Calculated properties

According to PBEsol, an ordered alloy with Ge substituting for 1 of 32 Si atoms in elemental silicon (Si) (Fd-3m) (Si31Ge (I-43m), uncharged cell) has a mean lattice constant a (of the host's cell) of 5.442 Å.